Computed values

At the DFT-PBEsol level, Pt3NiSiGe3 [Pm] shows a lattice constant a of 5.555 Å, a lattice constant b of 3.614 Å, a lattice constant c of 6.031 Å and a β of the conventional cell of 90.21 °.
According to DFT-PBE, a two-dimensional structure of ordered ZrNCl₀.₅Br₀.₅ (remark: doubtful) has an electron affinity of 4.88 eV.
At the DFT-PBEsol level, Ge substituting for Al (site 6 of 6) in TaNb2MoAl12 [Pmmm] (4.17% Ge) shows a density of states within about 0.4 eV of the Fermi level of 0.330 states/eV per atom.
According to DFT-r2SCAN, the (100) surface of HfSi4C5 [I-4] (3.5 Å film) has a mean distance to the nearest neighbour of 1.762 Å, a distance between the film's outermost nuclei of 1.988 Å and a shortest distance between two atoms of 1.311 Å.
According to PET-OMat-S+D3(BJ) (machine-learned potential), ordered Cd₀.₈Hg₀.₂Te₀.₆Se₀.₄ [#44] has a volume of 32.3 Å³/atom.
At the DFT-PBEsol level, a substitutional manganese impurity (Mn_{Fe}) in bcc iron (1 out of 32) shows a density of states within about 0.4 eV of the Fermi level of 0.953 states/eV per atom, a spin polarisation near the Fermi level of 35.35 %, a net spin moment of the cell of 66.28 μB and a largest spin moment on one atom of 2.252 μB.
At the rev-vdW-DF2 level, a sheet of Ge2SSe [P21/m] (2 layers) shows a hole mass (harmonic mean over directions) of 0.312 m_e.
At the DFT-r2SCAN level, TiPtNiAl3 [Amm2] shows a density of states within about 0.2 eV of the Fermi level of 0.472 states/eV per atom.
At the DFT-PBEsol level, the (010) surface of platinum palladium germanide PtPdGe₂ [#26] (6.2 Å thin film) shows a density of states within about 0.2 eV of the Fermi level of 0.486 states/eV per atom.
At the HSE06@PBE level, a (112̄0)-oriented ordered MgS₀.₅Se₀.₅ surface [#160] (6.1 Å thin film) shows a calculated band gap of 3.80 eV.
According to DFT-PBEsol, a (111) film of PdAl2 (about 14 Å thick) has a work function of 4.28 eV.
According to DFT (LDA), TaWS₂Se₂ [#156] has a density of states within about 0.4 eV of the Fermi level of 0.361 states/eV per atom.